DFT results

crystal & space group & method & formation energy [eV atom⁻¹] \\
\hline
LiV(HPO₄)(PO₄) & P2₁ & r²SCAN+U & -2.35 \\
LiTl₂CmCl₆ & P-1 & r²SCAN+rVV10 & -1.95 \\
FrGdSe2 & R-3m & r²SCAN+rVV10 & -1.97 \\
Ag₆ZnSb & P4/mmm & r2SCAN & 0.04 \\
NaPu(PO₄)₂ & C2/m & r2SCAN & -2.55 \\
K2YPuSe4 & P2/m & r²SCAN+rVV10 & -1.95 \\
Ba₂Pt₉Ga₁₆ & Immm & r2SCAN & -0.71 \\
YMg₂Ir & Pnma & r2SCAN & -0.52 \\
CaPdAu₂Ga₄ & R-3m & r2SCAN & -0.43 \\
Sr₂HgBr₆ & P2₁/c & r²SCAN+rVV10 & -1.78 \\
SrRhC2 & P41 & r2SCAN & -0.14 \\
Ba₃LaNb₃O₁₂ & R3m & r2SCAN & -3.23 \\
HoBi₂O₄Cl & P4/mmm & r2SCAN & -2.26 \\
Ir₄PtGa₅ & P4/mmm & r2SCAN & -0.45 \\
RbBaCrH6 & F-43m & r2SCAN & -0.41 \\
SrAg₂AlS₄ & I222 & r2SCAN & -1.08 \\
Ba₂CeO₄ & I4/mmm & r2SCAN & -3.22 \\
Na₂YTiS₄ & P2/m & r2SCAN & -1.83 \\
CuSe₂Br₆ & P-1 & r²SCAN+rVV10 & -0.20 \\
BaPb₂SnS₄ & Imma & r²SCAN+rVV10 & -1.03 \\
TlCuSbBr6 & C2 & r²SCAN+U+rVV10 & -0.61 \\
C₃H₁₀Br₃NSn & P2₁ & r²SCAN+rVV10 & -0.38 \\
YSc14Zr & P4/mmm & r2SCAN & 0.08 \\
Ca3Ni4Si4N3 & I4/mmm & r2SCAN & -0.94 \\
Sr3Au3Ge2 & Cmcm & r2SCAN & -0.73 \\
InGa₂NpI₆ & R3 & r²SCAN+U & -0.78 \\
CsNaTlBr3 & P21/m & r²SCAN+rVV10 & -1.54 \\
RbTlHfBr₆ & P-31c & r²SCAN+rVV10 & -1.54 \\
O & Fmmm & r²SCAN+rVV10 & -0.09 \\
NbAl & Cmmm & r2SCAN & -0.35 \\
PaGeSe & I4/mmm & r2SCAN & -1.15 \\
CsNaLaF₅ & C2/c & r2SCAN & -3.62 \\